Computed values

formula  space group  system  method  remark  result
pyridine adsorbed on Si(111), with one Cl on each top Si atom  -  intact molecule, surface coverage 0.87 nm^-2  r2SCAN+rVV10  not checked against measurements  E_slab+ads − E_slab − E_ads,free -0.31 eV
ZnSe (zinc selenide)  F4̄3m  (111) coherent twin boundary, twin of rotation type, equibiaxial in-plane tensile strain of 2%  HSE06 on r2SCAN geometries  -  fault-induced potential step ΔV (electron potential energy), crossing towards the cation face 0.019 eV